First-principles data

- CoFe2 (space group Fmmm): r2SCAN density of states N(E) averaged over approximately EF ± 0.2 eV 0.429 states/eV per atom, avg. Fermi velocity vF 5.352 10⁵ m/s, spin polarization near the Fermi level -41.14 %, largest single-site spin moment (m_max) 2.762 μ_B